Relaxed structures from a DFT study of As on Si's site at the Si core of the basal 90° Shockley partial in SiC (P63mc)

They can include metastable forms and reference structures, such as a clean host or a free molecule. Learned potentials proposed many of the starting structures, and made any amorphous part.

The defect in the dipole's cell (AsC448Si447, charge +2, net moment 1 μB), relaxed in r2SCAN:
896
Lattice="19.5527 -20.1928 -1.5565 17.7566 20.1928 1.5522 0 0 12.3107" pbc="T T T"
Si 8.975 -2.385 -0.185
C 8.89 -5.502 -0.063
C 17.573 -17.965 -0.009
Si 19.373 -17.34 -0.006
C 19.452 -15.449 -0.009
Si 15.941 -14.79 -0.01
Si 21.245 -14.823 -0.01
C 15.968 -12.905 -0.011
C 21.282 -12.921 -0.013
Si 14.207 -12.27 -0.011
Si 19.513 -12.287 -0.011
Si 24.853 -12.312 -0.02
C 14.204 -10.401 -0.012
C 19.52 -10.396 -0.011
C 24.865 -10.399 -0.015
Si 12.429 -9.785 -0.014
Si 17.743 -9.764 -0.011
Si 23.084 -9.758 -0.012
Si 28.433 -9.767 -0.016
C 12.412 -7.915 -0.019
C 17.721 -7.873 -0.011
C 23.076 -7.845 -0.01
C 28.442 -7.833 -0.01
Si 8.883 -7.349 -0.035
Si 14.171 -7.28 -0.012
Si 19.49 -7.241 -0.01
Si 24.857 -7.204 -0.009
Si 30.235 -7.216 -0.017
C 14.131 -5.405 -0.009
C 19.437 -5.351 -0.009
C 24.83 -5.286 -0.005
C 30.261 -5.29 -0.02
Si 10.645 -4.885 -0.02
Si 5.409 -4.811 -0.021
Si 15.874 -4.747 -0.007
Si 21.201 -4.708 -0.01
Si 32.085 -4.702 -0.01
Si 26.616 -4.629 0.028
C 10.653 -3.055 -0.009
C 5.49 -2.925 -0.018
C 15.775 -2.857 -0.001
C 21.089 -2.811 -0.013
C 32.165 -2.79 -0.013
Si 13.989 -2.253 0.002
Si 3.791 -2.238 0.012
Si 19.265 -2.198 -0.007
Si 24.637 -2.123 0.01
Si 30.38 -2.147 -0.02
C 13.787 -0.366 0.026
C 19.06 -0.313 -0.004
C 36.001 -0.304 0.002
C 26.565 -2.683 0.086
C 4.053 -0.345 0.072
Si 5.934 0.244 0.124
Si 11.991 0.229 0.07
Si 27.158 0.548 0.351
Si 9.406 0.204 1.201
C 8.072 -3.027 1.362
Si 25.066 0.54 1.403
C 8.968 2.095 1.413
C 20.228 -17.98 1.535
C 22.118 -15.466 1.53
C 16.802 -15.433 1.529
Si 23.921 -14.852 1.522
Si 18.586 -14.806 1.529
C 13.324 -12.884 1.529
C 18.621 -12.912 1.528
C 23.953 -12.94 1.521
Si 16.857 -12.279 1.527
Si 22.179 -12.296 1.526
C 11.549 -10.408 1.526
C 16.859 -10.398 1.527
C 22.19 -10.395 1.527
C 27.539 -10.41 1.522
Si 9.772 -9.802 1.523
Si 15.085 -9.773 1.527
Si 20.409 -9.762 1.528
Si 25.76 -9.759 1.524
C 9.765 -7.941 1.511
C 15.063 -7.892 1.525
C 20.392 -7.862 1.529
C 25.762 -7.834 1.529
Si 11.529 -7.321 1.525
Si 16.824 -7.255 1.528
Si 22.167 -7.228 1.529
Si 27.548 -7.197 1.533
C 6.257 -5.455 1.516
C 11.509 -5.462 1.529
C 16.773 -5.371 1.531
C 22.12 -5.331 1.53
C 27.556 -5.27 1.545
Si 8.03 -4.875 1.457
Si 13.242 -4.785 1.529
Si 18.526 -4.726 1.531
Si 23.891 -4.681 1.532
Si 29.382 -4.673 1.534
C 2.887 -2.87 1.542
C 13.168 -2.895 1.541
C 18.415 -2.833 1.533
C 23.779 -2.782 1.535
C 29.45 -2.766 1.536
Si 6.373 -2.357 1.526
Si 11.396 -2.31 1.525
Si 16.61 -2.216 1.54
Si 21.936 -2.178 1.532
Si 33.116 -2.185 1.533
C 21.7 -0.293 1.53
C 33.338 -0.285 1.518
Si 19.892 0.33 1.539
Si 35.164 0.339 1.535
Si 29.915 0.407 1.531
C 14.383 2.178 1.549
C 19.726 2.221 1.541
C 24.91 2.388 1.547
Si 5.183 2.796 1.545
Si 10.753 2.756 1.515
Si 16.153 2.822 1.545
Si 21.464 2.869 1.538
Si 31.862 2.903 1.544
C 5.248 4.697 1.536
C 10.688 4.659 1.53
C 16.068 4.712 1.542
C 21.396 4.75 1.544
C 31.919 4.78 1.544
Si 7.057 5.306 1.508
Si 12.469 5.314 1.539
Si 17.836 5.356 1.542
Si 23.142 5.41 1.549
Si 28.422 5.469 1.55
C 7.077 7.229 1.526
C 12.444 7.226 1.54
C 17.798 7.251 1.542
C 23.119 7.285 1.546
C 28.426 7.325 1.543
Si 10.655 7.85 1.537
Si 16.012 7.869 1.542
Si 21.339 7.89 1.543
Si 26.649 7.923 1.548
C 10.658 9.771 1.541
C 16.007 9.764 1.544
C 21.329 9.766 1.542
C 26.644 9.779 1.538
Si 14.23 10.398 1.544
Si 19.557 10.397 1.543
Si 24.866 10.388 1.539
C 14.252 12.308 1.547
C 19.572 12.287 1.545
C 24.866 12.252 1.535
Si 16.042 12.926 1.547
Si 21.347 12.9 1.542
C 21.389 14.781 1.543
Si 27.655 -2.113 1.597
C 11.156 -0.421 1.592
C 1.342 -0.317 1.554
C 16.395 -0.331 1.557
Si 3.154 0.303 1.569
Si 14.57 0.285 1.582
C 3.351 2.194 1.552
C 30.081 2.288 1.554
Si 26.65 3.008 1.588
C 26.664 4.852 1.571
C 16.096 14.823 1.55
Si 17.894 15.448 1.55
C 18.002 17.346 1.557
Si 16.257 17.991 1.555
C 28.158 -0.243 1.702
C 6.745 -0.522 1.758
C 8.277 -0.526 2.471
Si 8.809 -2.356 2.905
Si 8.882 -7.336 3.045
C 8.879 -5.478 3.02
Si 10.618 -4.829 3.049
Si 24.683 -2.127 3.043
C 30.765 -0.255 3.036
C 24.428 -0.238 3
Si 22.55 0.364 3.049
Si 7.943 2.718 2.971
C 7.954 4.641 3.026
C 17.569 -17.965 3.068
Si 19.369 -17.339 3.071
C 19.45 -15.448 3.068
Si 15.95 -14.78 3.069
Si 21.242 -14.822 3.067
C 15.973 -12.899 3.068
C 21.281 -12.921 3.065
Si 14.208 -12.272 3.069
Si 19.512 -12.286 3.067
Si 24.855 -12.314 3.058
C 14.206 -10.404 3.066
C 19.519 -10.396 3.067
C 24.866 -10.4 3.063
Si 12.432 -9.79 3.064
Si 17.742 -9.765 3.067
Si 23.084 -9.759 3.065
Si 28.433 -9.767 3.064
C 12.418 -7.925 3.059
C 17.72 -7.874 3.067
C 23.077 -7.846 3.067
C 28.442 -7.834 3.073
Si 14.173 -7.281 3.063
Si 19.489 -7.242 3.068
Si 24.858 -7.205 3.067
Si 30.235 -7.217 3.075
C 14.134 -5.405 3.064
C 19.436 -5.352 3.07
C 24.833 -5.29 3.068
C 30.262 -5.294 3.084
Si 5.41 -4.817 3.065
Si 15.874 -4.745 3.07
Si 21.198 -4.71 3.069
Si 32.088 -4.707 3.075
Si 26.621 -4.632 3.074
C 5.495 -2.939 3.073
C 10.575 -2.936 3.056
C 15.772 -2.853 3.077
C 21.083 -2.816 3.069
C 32.175 -2.8 3.081
C 26.579 -2.688 3.076
Si 3.786 -2.248 3.081
Si 13.98 -2.247 3.084
Si 19.262 -2.2 3.073
Si 30.401 -2.142 3.078
C 13.701 -0.366 3.139
C 3.971 -0.35 3.111
C 19.051 -0.315 3.072
C 35.996 -0.303 3.08
Si 5.767 0.241 3.147
Si 0.507 0.322 3.096
Si 17.247 0.312 3.085
Si 32.56 0.374 3.069
C 6.067 2.131 3.068
C 11.663 2.12 3.086
C 17.072 2.204 3.081
C 22.357 2.248 3.079
C 32.7 2.257 3.081
C 27.52 2.378 3.139
Si 2.489 2.831 3.094
Si 13.453 2.782 3.089
Si 18.823 2.845 3.078
Si 24.065 2.939 3.097
Si 34.488 2.876 3.081
Si 29.274 3.004 3.086
C 13.377 4.681 3.08
C 18.742 4.73 3.08
C 24.031 4.804 3.099
C 29.296 4.846 3.084
Si 9.759 5.277 3.064
Si 15.156 5.334 3.081
Si 20.497 5.376 3.081
Si 31.069 5.441 3.082
Si 25.777 5.454 3.106
C 9.758 7.207 3.075
C 15.122 7.238 3.081
C 20.463 7.263 3.082
C 25.77 7.314 3.09
Si 7.978 7.859 3.069
Si 13.333 7.857 3.081
Si 18.682 7.879 3.081
Si 23.991 7.909 3.085
Si 29.31 7.926 3.083
C 13.332 9.766 3.083
C 18.672 9.765 3.082
C 23.983 9.772 3.079
Si 11.554 10.413 3.081
Si 16.899 10.398 3.082
Si 22.21 10.393 3.08
C 11.569 12.341 3.085
C 16.919 12.297 3.085
C 22.217 12.272 3.08
Si 13.368 12.944 3.085
Si 18.701 12.917 3.084
Si 23.99 12.871 3.073
C 13.411 14.85 3.087
C 18.753 14.808 3.087
Si 20.54 15.427 3.085
Si 15.224 15.462 3.089
C 15.324 17.366 3.092
Si 18.912 17.978 3.096
Si 11.821 0.22 3.187
Si 27.802 0.579 3.356
Si 8.34 0.214 4.293
C 8.058 -3.006 4.496
Si 30.023 0.543 4.528
C 8.796 2.082 4.503
C 20.227 -17.979 4.609
Si 22.039 -17.359 4.612
C 22.117 -15.464 4.604
C 16.801 -15.435 4.608
Si 18.586 -14.807 4.608
Si 23.92 -14.85 4.597
C 13.322 -12.888 4.608
C 18.621 -12.913 4.606
C 23.952 -12.939 4.597
Si 16.857 -12.278 4.607
Si 22.179 -12.296 4.602
C 11.549 -10.408 4.603
C 16.859 -10.398 4.606
C 22.191 -10.395 4.604
C 27.538 -10.412 4.599
Si 9.772 -9.803 4.598
Si 15.085 -9.771 4.605
Si 20.409 -9.761 4.605
Si 25.76 -9.759 4.603
C 9.766 -7.943 4.583
C 15.062 -7.89 4.604
C 20.393 -7.86 4.606
C 25.761 -7.832 4.607
Si 11.528 -7.319 4.589
Si 16.824 -7.255 4.606
Si 22.169 -7.225 4.606
Si 27.543 -7.189 4.612
C 6.257 -5.461 4.597
C 11.508 -5.457 4.582
C 16.772 -5.371 4.608
C 22.127 -5.325 4.607
C 27.535 -5.248 4.624
Si 8.021 -4.866 4.556
Si 13.248 -4.796 4.603
Si 18.525 -4.727 4.609
Si 23.902 -4.674 4.605
Si 29.34 -4.626 4.611
C 2.89 -2.865 4.622
C 13.183 -2.917 4.612
C 18.413 -2.834 4.611
C 23.814 -2.767 4.596
C 29.341 -2.645 4.61
Si 11.415 -2.363 4.626
Si 6.377 -2.298 4.609
Si 16.61 -2.217 4.616
Si 21.948 -2.176 4.601
Si 33.128 -2.183 4.612
C 1.357 -0.318 4.643
C 16.408 -0.331 4.623
C 21.703 -0.294 4.579
C 33.349 -0.285 4.611
Si 14.595 0.287 4.64
Si 19.891 0.329 4.601
Si 35.163 0.339 4.62
Si 25.124 0.405 4.589
C 3.366 2.188 4.636
C 14.399 2.18 4.622
C 19.723 2.22 4.615
C 24.962 2.29 4.628
C 30.119 2.376 4.625
Si 10.684 2.683 4.598
Si 5.203 2.782 4.628
Si 16.161 2.825 4.62
Si 21.459 2.869 4.615
Si 31.893 2.94 4.623
C 10.655 4.619 4.61
C 5.255 4.687 4.616
C 16.073 4.714 4.619
C 21.394 4.752 4.62
C 26.664 4.836 4.647
C 31.932 4.804 4.621
Si 7.064 5.292 4.588
Si 12.452 5.294 4.616
Si 17.839 5.357 4.619
Si 23.136 5.422 4.626
Si 28.424 5.456 4.632
C 7.08 7.221 4.604
C 12.436 7.215 4.617
C 17.8 7.252 4.62
C 23.115 7.292 4.623
C 28.426 7.317 4.623
Si 10.652 7.851 4.614
Si 16.013 7.869 4.62
Si 21.337 7.893 4.621
Si 26.65 7.921 4.626
C 10.658 9.771 4.618
C 16.007 9.765 4.621
C 21.327 9.768 4.62
C 26.644 9.777 4.616
Si 14.23 10.4 4.621
Si 19.556 10.397 4.621
Si 24.867 10.389 4.617
C 14.251 12.31 4.623
C 19.571 12.287 4.622
C 24.867 12.257 4.612
Si 16.042 12.927 4.624
Si 21.347 12.899 4.62
C 16.095 14.825 4.626
C 21.388 14.78 4.622
Si 17.894 15.449 4.627
C 18.001 17.349 4.634
Si 16.254 17.991 4.632
Si 27.404 -2.087 4.666
C 6.593 -0.402 4.689
Si 3.181 0.298 4.668
Si 26.663 2.986 4.677
C 11.025 -0.534 4.835
C 26.963 -0.226 4.781
C 9.483 -0.554 5.512
Si 8.975 -2.385 5.97
C 17.576 -17.966 6.144
Si 19.374 -17.34 6.148
C 19.453 -15.449 6.146
Si 15.942 -14.79 6.146
Si 21.245 -14.823 6.145
C 15.969 -12.904 6.145
C 21.282 -12.921 6.143
Si 14.207 -12.269 6.144
Si 19.513 -12.286 6.144
Si 24.853 -12.312 6.136
C 14.204 -10.4 6.143
C 19.52 -10.396 6.144
C 24.865 -10.399 6.141
Si 12.429 -9.785 6.141
Si 17.743 -9.764 6.144
Si 23.084 -9.758 6.143
Si 28.433 -9.767 6.139
C 12.412 -7.915 6.136
C 17.721 -7.873 6.145
C 23.077 -7.845 6.145
C 28.442 -7.834 6.146
Si 8.883 -7.349 6.12
Si 14.171 -7.28 6.143
Si 19.49 -7.241 6.145
Si 24.858 -7.204 6.146
Si 30.235 -7.217 6.139
C 8.89 -5.502 6.092
C 14.13 -5.405 6.146
C 19.437 -5.351 6.147
C 30.262 -5.293 6.136
Si 10.645 -4.885 6.136
Si 5.409 -4.811 6.134
Si 15.874 -4.747 6.148
Si 21.2 -4.709 6.145
Si 32.084 -4.701 6.145
C 10.653 -3.055 6.146
C 5.49 -2.925 6.137
C 21.089 -2.812 6.142
C 32.163 -2.788 6.142
Si 19.264 -2.199 6.148
Si 30.38 -2.134 6.131
C 24.262 -0.261 6.093
C 30.642 -0.231 6.097
Si 22.496 0.355 6.122
Si 32.519 0.375 6.137
C 11.69 2.121 6.141
C 22.35 2.247 6.149
Si 7.954 2.722 6.09
C 7.957 4.644 6.125
Si 9.759 5.28 6.144
Si 7.978 7.859 6.146
C 24.831 -5.286 6.15
Si 26.619 -4.628 6.183
C 15.775 -2.857 6.155
C 26.573 -2.679 6.238
Si 13.988 -2.253 6.158
Si 3.791 -2.238 6.167
Si 24.646 -2.125 6.162
C 13.786 -0.366 6.182
C 4.053 -0.345 6.227
C 19.06 -0.313 6.15
C 36.005 -0.305 6.153
Si 11.991 0.229 6.226
Si 0.501 0.323 6.169
Si 17.241 0.311 6.164
C 6.098 2.14 6.184
C 17.07 2.204 6.161
C 32.693 2.256 6.158
C 27.515 2.361 6.228
Si 13.465 2.794 6.152
Si 18.823 2.842 6.157
Si 24.061 2.942 6.153
Si 34.487 2.873 6.161
Si 29.261 2.963 6.184
C 13.382 4.687 6.155
C 18.741 4.729 6.158
C 24.029 4.805 6.157
C 29.293 4.823 6.17
Si 15.159 5.337 6.156
Si 20.498 5.375 6.159
Si 31.064 5.433 6.163
Si 25.778 5.451 6.179
C 9.759 7.209 6.152
C 15.124 7.239 6.158
C 20.463 7.263 6.16
C 25.77 7.312 6.166
Si 13.334 7.856 6.155
Si 18.682 7.879 6.159
Si 23.991 7.909 6.162
Si 29.311 7.928 6.159
C 13.334 9.764 6.158
C 18.672 9.765 6.16
C 23.984 9.772 6.157
Si 11.556 10.408 6.158
Si 16.898 10.398 6.16
Si 22.21 10.393 6.158
C 11.575 12.329 6.163
C 16.918 12.297 6.162
C 22.217 12.271 6.158
Si 13.37 12.942 6.164
Si 18.701 12.918 6.162
Si 23.991 12.868 6.153
C 13.417 14.847 6.167
C 18.753 14.809 6.165
Si 20.541 15.43 6.164
Si 15.227 15.461 6.167
C 15.331 17.364 6.171
Si 18.914 17.979 6.176
Si 5.934 0.244 6.279
Si 27.177 0.553 6.528
Si 9.406 0.204 7.357
C 8.072 -3.026 7.517
Si 8.03 -4.875 7.612
Si 25.073 0.538 7.559
C 8.968 2.095 7.568
C 20.229 -17.98 7.69
C 22.118 -15.466 7.685
C 16.804 -15.432 7.684
Si 23.921 -14.852 7.677
Si 18.587 -14.805 7.684
C 13.324 -12.881 7.684
C 18.622 -12.912 7.683
C 23.953 -12.94 7.677
Si 16.858 -12.278 7.683
Si 22.179 -12.296 7.681
C 11.549 -10.407 7.681
C 16.859 -10.397 7.682
C 22.191 -10.395 7.682
C 27.539 -10.41 7.678
Si 9.772 -9.802 7.678
Si 15.085 -9.773 7.682
Si 20.409 -9.762 7.683
Si 25.76 -9.759 7.68
C 9.765 -7.94 7.666
C 15.063 -7.892 7.681
C 20.392 -7.862 7.684
C 25.762 -7.833 7.684
Si 11.529 -7.321 7.681
Si 16.824 -7.255 7.684
Si 22.167 -7.228 7.684
Si 27.548 -7.197 7.689
C 6.256 -5.455 7.671
C 11.509 -5.462 7.684
C 16.773 -5.371 7.686
C 22.12 -5.331 7.685
C 27.557 -5.269 7.7
Si 13.242 -4.785 7.684
Si 18.526 -4.726 7.686
Si 23.891 -4.681 7.686
Si 29.383 -4.671 7.688
C 2.888 -2.871 7.697
C 13.168 -2.895 7.696
C 18.414 -2.833 7.688
C 23.781 -2.781 7.686
C 29.453 -2.763 7.689
Si 6.373 -2.357 7.681
Si 11.396 -2.31 7.681
Si 16.61 -2.216 7.695
Si 21.938 -2.178 7.684
Si 33.123 -2.185 7.684
C 11.156 -0.421 7.747
C 1.342 -0.317 7.708
C 16.395 -0.331 7.712
C 21.705 -0.293 7.678
C 33.356 -0.286 7.666
Si 3.154 0.303 7.724
Si 14.57 0.285 7.737
Si 19.894 0.33 7.691
Si 35.17 0.337 7.684
Si 29.928 0.409 7.674
C 3.351 2.194 7.707
C 14.383 2.178 7.705
C 19.727 2.22 7.695
C 30.084 2.292 7.715
C 24.913 2.387 7.705
Si 5.183 2.796 7.7
Si 10.753 2.756 7.67
Si 16.153 2.822 7.7
Si 21.465 2.869 7.693
Si 31.865 2.904 7.702
Si 26.653 3.007 7.749
C 5.248 4.697 7.691
C 10.688 4.659 7.686
C 16.068 4.712 7.697
C 21.397 4.75 7.698
C 31.92 4.781 7.7
C 26.665 4.851 7.729
Si 7.057 5.306 7.664
Si 12.469 5.314 7.694
Si 17.836 5.356 7.697
Si 23.142 5.41 7.705
Si 28.422 5.471 7.702
C 7.077 7.229 7.682
C 12.444 7.225 7.695
C 17.798 7.251 7.698
C 23.119 7.285 7.701
C 28.425 7.327 7.698
Si 10.655 7.85 7.693
Si 16.012 7.869 7.698
Si 21.339 7.89 7.699
Si 26.649 7.924 7.703
C 10.658 9.771 7.697
C 16.007 9.764 7.699
C 21.329 9.766 7.697
C 26.643 9.779 7.693
Si 14.23 10.398 7.699
Si 19.557 10.397 7.698
Si 24.866 10.388 7.695
C 14.252 12.308 7.702
C 19.572 12.287 7.7
C 24.866 12.253 7.69
Si 16.042 12.926 7.702
Si 21.348 12.9 7.697
C 16.096 14.823 7.705
C 21.389 14.781 7.699
Si 17.894 15.448 7.705
C 18.003 17.346 7.712
Si 16.258 17.991 7.709
Si 27.657 -2.113 7.759
C 6.744 -0.522 7.914
C 28.162 -0.238 7.897
C 8.277 -0.526 8.627
Si 8.808 -2.356 9.061
Si 7.942 2.718 9.127
C 17.573 -17.965 9.224
Si 19.371 -17.339 9.226
C 19.451 -15.448 9.224
Si 15.953 -14.777 9.224
Si 21.243 -14.822 9.222
C 15.975 -12.897 9.223
C 21.281 -12.92 9.22
Si 14.209 -12.27 9.224
Si 19.512 -12.286 9.222
Si 24.855 -12.314 9.213
C 14.206 -10.403 9.222
C 19.52 -10.396 9.222
C 24.866 -10.4 9.219
Si 12.432 -9.79 9.22
Si 17.742 -9.765 9.222
Si 23.084 -9.759 9.221
Si 28.433 -9.766 9.219
C 12.418 -7.925 9.214
C 17.72 -7.874 9.223
C 23.077 -7.846 9.223
C 28.442 -7.832 9.228
Si 8.882 -7.336 9.2
Si 14.173 -7.281 9.218
Si 19.489 -7.242 9.223
Si 24.858 -7.205 9.223
Si 30.235 -7.216 9.231
C 8.879 -5.478 9.175
C 14.134 -5.405 9.219
C 19.436 -5.352 9.225
C 24.833 -5.29 9.223
C 30.263 -5.29 9.239
Si 5.41 -4.817 9.22
Si 10.618 -4.829 9.204
Si 15.874 -4.745 9.225
Si 21.199 -4.71 9.224
Si 32.091 -4.708 9.23
Si 26.62 -4.631 9.229
C 5.495 -2.939 9.228
C 10.575 -2.936 9.211
C 15.772 -2.853 9.232
C 21.083 -2.816 9.223
C 32.183 -2.805 9.235
C 26.574 -2.69 9.23
Si 3.785 -2.248 9.237
Si 13.98 -2.247 9.24
Si 19.263 -2.2 9.227
Si 24.679 -2.126 9.196
Si 30.414 -2.146 9.224
C 19.053 -0.315 9.225
C 30.827 -0.254 9.164
C 35.999 -0.303 9.234
C 24.415 -0.238 9.151
Si 17.247 0.312 9.239
Si 22.548 0.363 9.2
Si 32.585 0.367 9.216
C 6.067 2.131 9.223
C 11.663 2.12 9.241
C 17.072 2.204 9.236
C 22.355 2.248 9.234
C 32.709 2.255 9.235
Si 2.49 2.831 9.249
Si 13.453 2.782 9.244
Si 18.823 2.845 9.232
Si 34.494 2.875 9.234
Si 29.272 3.024 9.23
C 7.954 4.641 9.181
C 13.377 4.681 9.235
C 18.742 4.73 9.235
C 29.297 4.858 9.239
Si 9.759 5.277 9.22
Si 15.156 5.334 9.237
Si 20.497 5.376 9.236
Si 31.072 5.445 9.237
C 9.758 7.207 9.23
C 15.122 7.238 9.237
C 20.463 7.263 9.237
C 25.769 7.315 9.245
Si 7.978 7.859 9.225
Si 13.333 7.857 9.237
Si 18.682 7.879 9.236
Si 23.991 7.91 9.24
Si 29.31 7.928 9.238
C 13.332 9.766 9.238
C 18.672 9.765 9.237
C 23.983 9.772 9.235
Si 11.554 10.413 9.237
Si 16.899 10.398 9.238
Si 22.21 10.393 9.236
C 11.569 12.341 9.241
C 16.919 12.297 9.24
C 22.217 12.272 9.235
Si 13.368 12.944 9.24
Si 18.701 12.917 9.24
Si 23.99 12.871 9.229
C 13.413 14.849 9.242
C 18.753 14.808 9.242
Si 20.54 15.427 9.24
Si 15.226 15.461 9.244
C 15.328 17.364 9.246
C 13.701 -0.366 9.294
C 3.97 -0.349 9.267
Si 5.766 0.241 9.302
Si 11.821 0.22 9.342
Si 0.508 0.322 9.251
C 27.529 2.376 9.304
Si 24.063 2.936 9.254
C 24.03 4.802 9.254
Si 25.776 5.455 9.261
Si 18.913 17.978 9.251
Si 27.769 0.57 9.542
Si 8.34 0.214 10.449
As 29.905 0.525 10.647
C 9.766 -7.943 10.739
Si 11.528 -7.319 10.744
C 11.508 -5.457 10.737
Si 8.021 -4.866 10.711
C 8.057 -3.006 10.651
C 21.699 -0.293 10.733
C 8.796 2.081 10.658
Si 7.064 5.293 10.743
C 20.227 -17.978 10.765
Si 22.039 -17.359 10.768
C 22.117 -15.464 10.76
C 16.802 -15.434 10.763
Si 18.586 -14.807 10.763
Si 23.92 -14.85 10.752
C 13.322 -12.887 10.763
C 18.621 -12.913 10.762
C 23.952 -12.939 10.752
Si 16.858 -12.278 10.763
Si 22.179 -12.296 10.758
C 11.549 -10.408 10.758
C 16.859 -10.397 10.762
C 22.19 -10.395 10.76
C 27.538 -10.411 10.755
Si 9.772 -9.803 10.753
Si 15.085 -9.771 10.761
Si 20.409 -9.761 10.761
Si 25.76 -9.758 10.758
C 15.062 -7.89 10.759
C 20.393 -7.86 10.762
C 25.761 -7.831 10.762
Si 16.824 -7.255 10.761
Si 22.169 -7.225 10.762
Si 27.544 -7.188 10.767
C 6.257 -5.461 10.753
C 16.773 -5.37 10.764
C 22.126 -5.325 10.762
C 27.535 -5.245 10.779
Si 13.248 -4.796 10.758
Si 18.526 -4.726 10.764
Si 23.901 -4.674 10.76
Si 29.339 -4.621 10.765
C 2.89 -2.865 10.778
C 13.183 -2.917 10.768
C 18.414 -2.833 10.766
C 23.812 -2.766 10.751
C 29.34 -2.627 10.762
Si 11.415 -2.363 10.781
Si 6.377 -2.298 10.764
Si 16.611 -2.217 10.771
Si 21.947 -2.175 10.755
Si 33.133 -2.183 10.767
Si 27.378 -2.077 10.823
C 6.593 -0.402 10.844
C 1.355 -0.317 10.8
C 16.409 -0.331 10.778
C 33.361 -0.285 10.767
Si 3.18 0.298 10.825
Si 14.596 0.287 10.795
Si 19.89 0.329 10.755
Si 35.169 0.338 10.776
Si 25.101 0.391 10.752
C 3.365 2.189 10.791
C 14.399 2.18 10.778
C 19.721 2.22 10.77
C 24.957 2.286 10.785
C 30.135 2.42 10.775
Si 10.684 2.683 10.754
Si 5.203 2.782 10.784
Si 16.161 2.825 10.775
Si 21.458 2.868 10.77
Si 31.911 2.947 10.774
Si 26.657 2.987 10.833
C 10.655 4.619 10.765
C 5.255 4.687 10.771
C 16.073 4.714 10.774
C 21.393 4.751 10.775
C 26.662 4.837 10.802
C 31.936 4.808 10.776
Si 12.452 5.294 10.771
Si 17.839 5.357 10.774
Si 23.135 5.422 10.78
Si 28.421 5.46 10.787
C 7.079 7.221 10.759
C 12.436 7.215 10.773
C 17.8 7.251 10.775
C 23.115 7.292 10.778
C 28.425 7.32 10.779
Si 10.652 7.851 10.77
Si 16.013 7.869 10.775
Si 21.337 7.893 10.776
Si 26.649 7.923 10.781
C 10.658 9.771 10.774
C 16.008 9.765 10.776
C 21.327 9.768 10.775
C 26.643 9.778 10.771
Si 14.23 10.4 10.776
Si 19.556 10.397 10.776
Si 24.867 10.389 10.772
C 14.252 12.31 10.778
C 19.571 12.287 10.778
C 24.867 12.257 10.767
Si 16.042 12.927 10.779
Si 21.346 12.899 10.776
C 16.096 14.824 10.782
C 21.388 14.78 10.777
Si 17.894 15.449 10.782
C 18.003 17.349 10.789
Si 16.257 17.991 10.787
C 26.893 -0.231 10.939
C 11.025 -0.534 10.991
C 9.483 -0.554 11.668
Si 7.954 2.722 12.246
C 24.238 -0.263 12.257
C 30.674 -0.238 12.27
Si 0.5 0.323 12.328
Si 17.241 0.311 12.32
Si 22.485 0.353 12.283
Si 32.528 0.376 12.285
C 6.098 2.14 12.339
C 11.69 2.121 12.297
C 17.069 2.204 12.317
C 22.346 2.246 12.305
C 32.697 2.256 12.313
Si 13.465 2.794 12.308
Si 18.823 2.842 12.313
Si 24.057 2.941 12.306
Si 34.489 2.873 12.316
Si 29.255 2.973 12.346
C 7.957 4.644 12.281
C 13.382 4.687 12.31
C 18.741 4.729 12.314
C 24.027 4.805 12.312
C 29.293 4.827 12.324
Si 9.759 5.28 12.3
Si 15.159 5.337 12.311
Si 20.497 5.375 12.315
Si 31.065 5.435 12.317
Si 25.776 5.453 12.333
C 9.759 7.209 12.307
C 15.124 7.239 12.313
C 20.463 7.262 12.315
C 25.769 7.313 12.321
Si 7.978 7.859 12.302
Si 13.334 7.856 12.311
Si 18.682 7.879 12.315
Si 23.991 7.909 12.317
Si 29.31 7.928 12.315
C 13.334 9.764 12.313
C 18.672 9.765 12.315
C 23.983 9.772 12.312
Si 11.556 10.408 12.314
Si 16.898 10.397 12.316
Si 22.21 10.393 12.313
C 11.575 12.33 12.318
C 16.918 12.297 12.318
C 22.217 12.271 12.313
Si 13.371 12.941 12.319
Si 18.701 12.918 12.317
Si 23.991 12.868 12.308
C 13.418 14.845 12.323
C 18.753 14.809 12.32
Si 20.541 15.43 12.319
Si 15.229 15.46 12.322
C 15.334 17.362 12.327
Si 18.914 17.979 12.332
C 27.513 2.359 12.376
